When LiAgMgGeTe4 (I-4, tetragonal) is calculated with DFT (r2SCAN), the net magnetic moment μ is 0.00 Bohr magnetons per atom. When delafossite YCuO2 (R-3m, rhombohedral) is calculated with hybrid DFT (HSE06), the computed direct gap E_g^dir is 4.02 eV. We ran r2SCAN+rVV10 on a (01-11)-oriented MoTc surface (P-3m1, trigonal) and found that its γ_surf is 3.26 J/m2. When tungsten digermanide (WGe2) (I4/mmm, tetragonal) is calculated with DFT (r2SCAN), the density is 12.10 g cm⁻³, the energy above the convex hull of competing phases is 129 meV per atom, the atomisation energy per atom is 5.11 eV/atom and the density of states at the Fermi energy is 0.20 per eV per atom. When WGe2 (I4/mmm) is measured, the density is 12.1 g/cm³ (MoSi2 type, X-ray density, Ge-rich limit of homogeneity range, X-ray powder diffraction).